Calculated properties

## AlV3O6 (C2)
r2SCAN+U shifted to the HSE06 gap results
optical absorption coefficient for vertical transitions at a wavelength of 589 nm: 7.8 per μm

## V2AtCl5 (Pm)
r2SCAN+U+rVV10 shifted to the HSE06 gap results
optical absorption coefficient for vertical transitions at a wavelength of 589 nm: 6.7 per μm